Simulation summary

Formula & Symmetry & Case & Method & Remark & Result \\
\hline
Au1 Pd2 Sn2 & P3m1, No. 156 & - & PBE & doubtful & density of states within about 0.4 eV of the Fermi energy 0.316 states/eV per atom \\
C1 Si3 & P3m1, No. 156 & (11-20) surface plane, film thickness 11.8 Å & PBEsol & - & vacuum work function 4.61 eV \\
GaAlO3 & R-3 & (11-20) surface, 4.9 Å film & PET-MAD-S 1.6 (machine-learned potential) & - & surface formation energy 1.84 J m-2 \\
CrMnSe2 & P-3m1 & (10-10) surface, 13.2 Å film & PBE & not the ground state & average nearest-neighbor distance ⟨d_NN⟩ 2.611 Å; z_max − z_min of the slab's atomic positions 12.12 Å; smallest interatomic separation 2.591 Å \\
Pb2 S1 Se1 & R-3m, No. 166 & (11-20) surface plane, film thickness 4.2 Å & PBEsol & - & EA 3.19 eV \\
Ni1 Pt1 & R-3m, No. 166 & (10-10) surface plane, film thickness 6.3 Å & PBE & - & vacuum work function 5.31 eV \\
tetragonal MgH2 & - & (001) surface plane, film thickness 6.0 Å & HSE06@PBE & - & EA 1.76 eV \\
Hf1 S1 Se1 & C2/m, No. 12 & ultrathin sheet, 5L & PBEsol & - & calculated minimum vertical band gap 0.557 eV \\